Calculated properties

At the DFT-HSE06 level, a H_{O} center in distorted-rutile NbO2 [I41/a, no. 88] (on the 16f site with 3 Nb neighbours at a mean 2.04 Å) shows a distance from the H atom to its nearest neighbour, Nb (charge +1) of 1.93 Å, a displacement of the H atom from the lattice site (charge +1) of 0.14 Å, a distance from the H atom to its nearest neighbour, Nb (charge 0) of 1.93 Å, a displacement of the H atom from the lattice site (charge 0) of 0.16 Å, a distance from the H atom to its nearest neighbour, Nb (charge -1) of 1.90 Å and a displacement of the H atom from the lattice site (charge -1) of 0.18 Å.